First-principles data

An ordered monolayer of the sulfonic acid C12H26O3S (R-SO3H → RSO3* + ½ H2, R = dodecyl) on uncoated RuAl(110) substrate (packing density 3.19 molecules/nm², 2 per supercell) was studied in BEEF-vdW on rev-vdW-DF2 geometries (remark: not checked against measurements; r2SCAN+rVV10's magnetism here may be an artefact), where its reaction energy per molecule (from the uncoated surface and the gas, negative if favourable) equals -2.10 eV and its work function of the uncoated surface equals 4.91 eV. Within LAK on r²SCAN geometries, an O atom (bonded to 4 Zn; 3.70 Å from the defect) at interstitial H (charge -1; as a hydroxyl; nearest metals Zn at 2.3 Å, Zn at 2.4 Å, Zn at 2.5 Å, Zn at 2.6 Å and In at 2.8 Å) in non-crystalline In–Ga–Zn oxide with [In]:[Ga]:[Zn] = 2:1:3 (remark: such values missed their lab check; a learned potential made the glass; metals trap two of the electrons, and in HSE06 such forms are almost never as stable as charge +1; includes a lasting rearrangement of the glass) is found to have a quadrupole coupling C_Q of ¹⁷O of 2.21 MHz. A C atom (bonded to N and 3 C; C-N 1.50 Å, C-C 1.52 to 1.53 Å) of intact adsorbed Mo(NtBu)2(NMe2)2 on pristine ruthenium (0001) substrate (surface concentration Γ = 0.63 nm⁻²) was studied in RPBE ΔSCF on r²SCAN+rVV10 geometries (remark: not checked against measurements; partly dissociated, with a bond stretched by over 18%), where its core-level C 1s binding-energy shift (relative to C bonded to N and 3 C in gaseous Mo(NtBu)2(NMe2)2, after adding the adsorbate-free surface's work function) equals -0.44 eV. Within HSE06 ΔSCF on r²SCAN geometries, the complex formed by a Zr-on-Sc substitution and a H interstitial in cubic Sc2O3 in Ia-3 (charge 0, on the Sc site with 6 O at 2.08 to 2.16 Å, atom: O with 1 Zr at 2.07 Å and 3 Sc at 2.10 to 2.17 Å, 2.1 Å from the defect) (remark: such values missed their lab check) is found to have a core-level O 1s binding-energy shift (relative to the perfect crystal) of 0.34 eV. Within optB88-vdW//rev-vdW-DF2, Al(dmap)Cl2 adsorbed on Al/Cu-terminated η2-CuAl(001) (axes b < c < a) (dmap: 1-dimethylamino-2-propoxide) (remark: the same calculation in rev-vdW-DF2 missed its lab check) is found to have an adsorption energy (negative if bound) of -2.11 eV and a formation energy (against Al(s), CH4(g), H2O(g), NH3(g), HCl(g) and H2(g)) of -1.98 eV. The complex formed by an O-on-Se substitution and a Ta-on-W substitution in 2H-WSe2 (2H polytype, at the measured lattice, charge -1, Cs symmetry, local vibrational mode: the highest of 4) was studied in r²SCAN, where its share of the mode's kinetic energy (on the defect's O) equals 0.94 and its angle of the motion from the c axis (for the defect's O) equals 2 degrees. Within RPBE//r²SCAN+rVV10, the reaction GaBr2* + F* + SiBr4(g) → GaBr3* + SiFBr3(g) at a top Ga atom (originally bonded to 3 N and 3 F) on F-covered GaN(0001) having three F atoms for each four uppermost Ga (surface area of 1.40 nm² per cell) (remark: not checked against measurements; a state may be metastable; the polar slab has an unscreened field) is found to have a reaction energy of the ligand's uptake of -0.73 eV. Within r²SCAN, the complex formed by a Be-on-In substitution and a Sn-on-In substitution in InP (charge 0, Cs symmetry, local vibrational mode: the 6th highest of 6, in a phonon gap) is found to have a share of the mode's kinetic energy (on a P 2.32 Å from the defect's Be) of 0.42, a share of the mode's kinetic energy (on the defect's Be) of 0.13, a share of the mode's kinetic energy (on a P 2.26 Å from the defect's Be, the higher in share of 2 such) of 0.12, a share of the mode's kinetic energy (on a P 2.26 Å from the defect's Be, the lower in share of 2 such) of 0.08 and a share of the mode's kinetic energy (on a nearby Sn) of 0.02. Within RPBE//r²SCAN+rVV10, the etch step *In + *OH + HCl(g) → *In-Cl + H2O(g) (HCl turning OH into H2O, with its Cl going to In; once the site has reacted with 1 HCl) on adsorbate-free amorphous InGaZnO4 (surface area of 1.16 nm² per cell) (remark: not checked against measurements; one patch of a glass that a learned potential made; other bonds change too; the path doesn't form the gaseous product; the reference surface relaxed to a lower form) is found to have a reverse barrier (from the adsorbed products) of 1.27 eV. the reaction H2* → 2 H* on Si-terminated PtSi(011) (axes b < a < c) precovered with 11.4 F per nm² (in-plane cell area 1.58 nm²) was studied in RPBE//rev-vdW-DF2 (remark: the layer has a lower arrangement that the search missed; the surface itself rearranges; counts from the reactant's rearranged layer; the search may have missed a lower arrangement of the layer; may include a further rebuilding of the surface; the layer is metastable), where its energy of the transition state relative to the gas-phase reactant equals 1.74 eV. Within HSE06, a Cd substitutional in Si (N↑ − N↓ equivalent to 3 μB at q = +1 and 2 μB at q = 0) (remark: the spin is unsure; such values missed their lab check) is found to have a relaxation energy (charge +1, from the geometry of charge 0) of 0.12 eV, a Huang Rhys factor (charge +1, from the geometry of charge 0) of 5.6, an effective phonon energy (charge +1, along the +1/0 configuration coordinate) of 22 meV, a relaxation energy (charge 0, from the geometry of charge +1) of 0.13 eV, a Huang Rhys factor (charge 0, from the geometry of charge +1) of 5.5 and an effective phonon energy (charge 0, along the +1/0 configuration coordinate) of 23 meV. Within optB88-vdW//rev-vdW-DF2, the decomposition step of surface-bound cyclic CCH2CH2CHCCHCH2CH to cyclic CCHCH2CHCCHCH2CH plus adsorbed H on Pt(111) (remark: not checked against measurements) is found to have a reaction energy (each species adsorbed separately) of 0.05 eV.